DFT results

hexagonal yttrium disilicide, under uniaxial strain of -0.8% in the [0001] direction by PET-MAD-S 1.6 (machine-learned potential) -> lowest ω<sub>opt</sub>(Γ) (< 0 if imaginary) 178.6 cm-1
Na6OTe2 (P-3m1) by PBEsol+D4 -> lowest ω<sub>opt</sub>(Γ) (< 0 if imaginary) 44.53 cm-1, one-third of the trace of the high-frequency dielectric tensor 5.037, long-wavelength index of refraction (isotropic average) 2.244, optical birefringence (extraordinary minus ordinary) 0.042
cubic Laves phase TaCr<sub>2</sub>, biaxial ε<sub>∥</sub> = +1.5%, (111) plane by PET-OMat-S (machine-learned potential) -> lowest ω<sub>opt</sub>(Γ) (< 0 if imaginary) 144.4 cm-1
Pb<sub>5</sub>Sn<sub>2</sub>S<sub>5</sub>Se<sub>2</sub> (#160) by PBEsol -> lowest ω<sub>opt</sub>(Γ) (< 0 if imaginary) 26.99 cm-1
ordered MoSi<sub>0.5</sub>Ge<sub>0.5</sub> (#65) by PET-OMat-S (machine-learned potential) -> lowest ω<sub>opt</sub>(Γ) (< 0 if imaginary) -164.3 cm-1
SrHN (#107) by r2SCAN -> lowest ω<sub>opt</sub>(Γ) (< 0 if imaginary) 216.4 cm-1, one-third of the trace of the high-frequency dielectric tensor 4.148, long-wavelength index of refraction (isotropic average) 2.037, optical birefringence (extraordinary minus ordinary) -0.073
TiPd<sub>3</sub>Si<sub>8</sub> (#221), in the unit cell of NiPd<sub>3</sub>Si<sub>8</sub> by HSE06 -> lowest ω<sub>opt</sub>(Γ) (< 0 if imaginary) -139.4 cm-1
NbRuRhGa (#216) by HISS -> lowest ω<sub>opt</sub>(Γ) (< 0 if imaginary) 123.1 cm-1
NbNi<sub>5</sub> (#65) by MACE-MPA-0 (machine-learned potential) -> lowest ω<sub>opt</sub>(Γ) (< 0 if imaginary) 153.5 cm-1
Nb<sub>2</sub>VMn<sub>3</sub> (#123) by SOGGA -> lowest ω<sub>opt</sub>(Γ) (< 0 if imaginary) 104.7 cm-1
ZrHfSe<sub>2</sub>Te<sub>2</sub> (#10), in the unit cell of ZrTiSe<sub>2</sub>Te<sub>2</sub> by r2SCAN+D3(BJ) -> lowest ω<sub>opt</sub>(Γ) (< 0 if imaginary) 54.45 cm-1
YCuIn (#194) by MACE-MPA-0 (machine-learned potential) -> lowest ω<sub>opt</sub>(Γ) (< 0 if imaginary) -60.99 cm-1
Sn<sub>4</sub>Ge<sub>7</sub>Si (#156), biaxial ε<sub>∥</sub> = -1%, (0001) plane by MACE-MPA-0 (machine-learned potential) -> lowest ω<sub>opt</sub>(Γ) (< 0 if imaginary) 29.44 cm-1
Ba<sub>3</sub>In<sub>4</sub>O<sub>9</sub> (#148) by PBEsol -> lowest ω<sub>opt</sub>(Γ) (< 0 if imaginary) -107.4 cm-1, one-third of the trace of the high-frequency dielectric tensor 4.830, long-wavelength index of refraction (isotropic average) 2.198, optical birefringence (extraordinary minus ordinary) 0.047
SrCdH<sub>2</sub>O<sub>2</sub>F<sub>2</sub> (#6) by SevenNet-0 (machine-learned potential) -> lowest ω<sub>opt</sub>(Γ) (< 0 if imaginary) 62.71 cm-1
NbTi<sub>3</sub>Sb<sub>2</sub>P<sub>2</sub> (#156), under uniaxial strain of -1.5% in the [0001] direction by r2SCAN -> lowest ω<sub>opt</sub>(Γ) (< 0 if imaginary) 99.58 cm-1